formula, symmetry, system, method, remark, result, experiment
SrMgAu5, I-4m2, "(100) surface, 7.1 Å film", HSE12, doubtful, E_vac − EF 4.32 eV, -
Au3Ag12Cu, "P4/mmm, #123", "point defect Pb_Ag (site 1 of 5), 1 in 24", r2SCAN meta-GGA, -, average bond length at the dopant site (12 nearest neighbors) 2.919 angstrom; per-atom volume change ΔV/V0 1.737 %, -
In4Bi3SbO8, R-3m, -, DFT-LDA, doubtful, electronic DOS in a window of about ±0.4 eV centered on the Fermi energy 0.191 states/eV per atom, -
cadmium oxide (CdO), "Pm-3n, #223", "(111) slab, 7.2 Å film", r2SCAN meta-GGA, -, surface energy per unit area 0.66 J m-2, "CdO (Fm-3m): mean surface energy = 0.5 J/m² (rough surface enthalpy from heat of dissolution of powder, heat of solution calorimetry)"